* TaCo4Au [F-43m], spins ferromagnetic: HSEsol (remark: doubtful) magnetic moment 1.06 μB/atom
* ordered Cs1.5Na1.5Sb [#156], in the unit cell of Cs3Na3Bi2: SCAN theoretical VBM–CBM gap 0.35 eV
* Lu3CaSe4 [#65]: optB88-vdW bulk modulus B0 78 GPa
* NbRuCoGa [F-43m]: LAK magnetic moment 0.25 μB/atom
* Ge2Bi2Se5 [#8]: DFT-PBEsol (remark: doubtful: the gap is so narrow that the bands may be inverted) hole conductivity effective mass (directional harmonic mean) 0.216 m0
* C10H8Cl2F2N2Pt [#2], at p = 0.5 GPa: DD-RSH-CAM theoretical smallest direct gap 5.677 eV
* CdZn4Lu6Si [#65], in the unit cell of Sc6Zn4CdSi: DFT-PBEsol mean density of states in a window of roughly ±0.4 eV centred on EF 0.639 states/eV per atom, shear modulus (VRH average) 49.08 GPa, Young's modulus (Voigt–Reuss–Hill average) 129.4 GPa, ν_VRH 0.319, polycrystalline P-wave velocity 4.098 km s⁻¹, vt (polycrystal) 2.115 km s⁻¹
* ZrGe2O6 [#162]: MACE-MPA-0 (machine-learned potential) (remark: without LO-TO splitting) ω_max(Γ) 706 cm^-1
* GeTiS2Te2 [P-3m1]: r²SCAN+rVV10 formation enthalpy -0.55 eV per atom
* HgZn3MnZr [#160], +2.4% [0001] uniaxial strain, lateral dimensions fixed: DFT-PBEsol mean distance to the closest neighbouring atom 2.654 Å, shortest center-to-vertex distance in the Hg coordination polyhedron 2.631 Å, d_max from Hg to its first coordination shell 3.023 Å
* CuAu4Ba2Ge3 [#115]: PET-MAD-S 1.6 (machine-learned potential) shear modulus (VRH average) 28.00 GPa, Young's modulus (Voigt–Reuss–Hill average) 74.26 GPa, elastic modulus C11 115.8 GPa, elastic modulus C12 34.90 GPa, elastic modulus C13 59.44 GPa, elastic modulus C33 101.4 GPa
* SbB3N4 [Amm2]: GFN1-xTB (tight binding) lowest zone-centre optic mode frequency (negative when imaginary) 39.92 cm^-1
* Nb3VO10 [P1], -1.6% biaxial strain in the (001) plane: DFT-HSE06 theoretical VBM–CBM gap 3.40 eV
* BaCaMnCoO5 [I4/mmm], +2% uniaxial strain along [001]: vdW-DF2 magnetic moment 0.71 μB/atom
* PtPd2Y3Li3Si3 [#44]: GAM theoretical smallest direct gap 0.445 eV
* orthorhombic CaZrO3 [Pnma], at 8 GPa: GW (G0W0 from HSE06) theoretical smallest direct gap 6.449 eV